free-standing Hf0.5Zr0.5O2 slab (parent phase: polar orthorhombic Pca21, orientation: (001), cation layers: 8), polar direction c, Hf/Zr/Hf/Zr plane sequence, 1×2 slab cell, O²⁻ addition (positive face) and removal (negative face), 1 of each per 53 Å² cell / r2SCAN+rVV10 (remark: not checked against measurements) / tensile surface stress along the 5.04 Å in-plane lattice vector (compression negative) 0.25 N/m / surface stress in the in-plane direction orthogonal to the 5.04 Å edge of the surface cell (positive values tensile) 1.90 N/m / abs. shear surface stress (along the 5.04 Å cell axis) 0.45 N/m